Calculated properties

r2SCAN+rVV10//rev-vdW-DF2 run on the reaction 2 Ni(CO)4(g) + 1/2 Si2H6(g) → Ni2Si(s) + 8 CO(g) + 3/2 H2(g) (remark: this method missed its lab check, putting depositions too far uphill) finished: ΔE_rxn (electronic) = 4.08 eV, ΔrG at 200 °C, pi = 1 bar for every gas = -0.75 eV, ΔrG at 300 °C, pi = 1 bar for every gas = -1.66 eV, ΔrG at 400 °C, pi = 1 bar for every gas = -2.56 eV
r2SCAN run on In-Ga-Zn oxide (amorphous, 1:3:6 metal atomic ratio), O vacancy holding one H (charge 0; as H on metal; the missing O was bonded to 2 Ga and 2 Zn; nearest metals Zn at 1.8 Å, Zn at 2.2 Å, Ga at 2.7 Å, Ga at 3.1 Å and Ga at 3.4 Å) (remark: not checked against measurements; a learned potential made the glass; this form is never the stable one in HSE06) finished: rms EPR linewidth ΔB_rms (whole pattern, In, Ga and H hyperfine structure) = 86.9 mT, rms width of the whole ESR spectrum from In, Ga and H hyperfine coupling with the dominant nucleus omitted = 5.5 mT, normalized participation ratio of the spin density (~150-atom cell) = 0.044
transition-state theory on r2SCAN+rVV10 run on bare W(110) slab, dicarbonyl(methylcyclopentadienyl)(nitrosyl)molybdenum adsorbed on a full inhibitor layer of (dimethylamino)trimethylsilane (bound by SiMe3(NMe2) → SiC5H14N* + ½ H2; 2.0 per nm²), less one molecule per cell,, 1.48 nm² supercell, gas pressure 10 Pa (remark: not checked against measurements; with estimated vibrations) finished: log10 of the equilibrium fractional coverage by the intact molecule at 250 °C, ignoring reactions = 0.0
r2SCAN+rVV10//rev-vdW-DF2 run on adsorption layer of CH₃O on the molybdenum/nitrogen-terminated (001) facet of beta-phase Mo₂N, A = 1.08 nm² (remark: not checked against measurements; the surface itself rearranges; a forced packing, past saturation) finished: average formation energy per adsorbate at a coverage of 12.0 nm⁻², relative to gas-phase CH₄, H₂O and H₂ = 0.69 eV, average formation energy per adsorbate at a coverage of 13.0 nm⁻², relative to gas-phase CH₄, H₂O and H₂ = 1.04 eV
r2SCAN + one-dimensional multiphonon theory with HSE06 coupling run on 4H-SiC, carbon monovacancy complexed with gallium replacing silicon, Si_h–C_k site pair, total magnetization 0 μ_B (q = +1) and 1 μ_B (q = 0) (remark: other routes probably dominate; such values missed their lab check badly, and real capture can be far faster) finished: σp(T = 300 K) for direct multiphonon capture of a hole at a defect of charge 0 = 5.3e-21 cm²
r2SCAN+rVV10 run on Ta(NtBu)(NEt2)3 adsorbed on bare anatase TiO2(101), 0.52 intact molecules per nm² (remark: not checked against measurements) finished: E_slab+ads − E_slab − E_ads,free = -1.71 eV
RPBE on rescaled r2SCAN geometries run on NiSi in Pnma, free-standing [001] nanowire (d = 1.07 nm), wire stoichiometry Ni₂₁Si₂₁, 42 atoms in the 1D unit cell (remark: partly reconstructed from the ideal cut) finished: N(EF) = 0.516 states/(eV atom)
transition-state theory on rev-vdW-DF2//r2SCAN+rVV10 (no better than guessing on published processes) run on clean Cu(111) compared with amorphous SiO₂ with an OH density of 4.1 nm⁻², initial uptake of MoCl5 after the inhibitor trimethoxy(propyl)silane (100 Pa; a full layer wherever it stays), gas-phase precursor at a pressure of 10 Pa (remark: this method missed its lab check on sticking probabilities; first steps on ideal surfaces, not a film's selectivity; one patch of a glass that a learned potential made; the slab has a lower form; this approach missed its lab check on selectivity; uptake on Cu(111) may be too high; uptake on SiO2 may be too low) finished: decadic logarithm of the uptake rate ratio r(Cu(111))/r(SiO₂) at 250 °C = 2.0, decadic logarithm of the uptake rate ratio r(Cu(111))/r(SiO₂) at 400 °C = 2.5, decadic logarithm of the uptake rate ratio r(Cu(111))/r(SiO₂) at 550 °C = 1.9
r2SCAN run on amorphous In₂O₃ (a-In₂O₃), O atom (bonded to 4 In; 3.44 Å from the defect) at an O vacancy (charge 0; the missing O was bonded to 4 In; nearest metals In at 1.6 Å, In at 1.8 Å, In at 2.2 Å, In at 2.5 Å and In at 3.6 Å) (remark: not checked against measurements; a learned potential made the glass; with the core hole its sign may differ) finished: initial-state ΔBE(O 1s) vs. the O mean in the defect-free film = 0.30 eV, initial-state O 1s core-level shift (CLS) from the same atom's binding energy in the pristine structure = -0.01 eV
scalar-relativistic r2SCAN run on Si–I pair (neutral atoms, isolated), lowest-energy electronic state found finished: ε_HOMO(R = 0.6 Å) = -1.86 eV, ε_HOMO(R = 0.7 Å) = -2.95 eV, ε_HOMO(R = 0.8 Å) = -2.97 eV, ε_HOMO(R = 0.9 Å) = -2.87 eV, ε_HOMO(R = 1 Å) = -2.77 eV, ε_HOMO(R = 1.1 Å) = -2.74 eV
RPBE on rescaled r2SCAN geometries run on WN in Pm-3m, H trapped at a vacancy of N, H next to 4 W, including the vacancy's formation, H taken from H2 gas, removed N referred to the pure element (remark: not checked against measurements) finished: dissolution energy neglecting zero-point vibrations = 1.65 eV, solution energy E_sol with r²SCAN ZPE = 1.67 eV
r2SCAN run on InGaZnO₄ in P2/m, oxygen self-interstitial complexed with aluminum replacing gallium, row-ordered Ga/Zn, charge state -2 finished: Bader charge on a single O atom at 3.0 Å from the defect centre, the lower of 2 distinct values there = -1.44 e, Bader charge on a single O atom at 3.0 Å from the defect centre, the higher of 2 distinct values there = -1.31 e, mean Bader charge on the 2 O atoms in the lower-valued of 2 groups at 3.2 Å from the defect centre = -1.42 e, Bader charge on a single O atom at 3.2 Å from the defect centre, the higher of 2 distinct values there = -1.30 e, O Bader charge (mean of 2 atoms, 3.7 Å from defect centre) = -1.31 e, atoms-in-molecules (AIM) charge of one zinc atom 3.8 Å from the defect's center = 1.36 e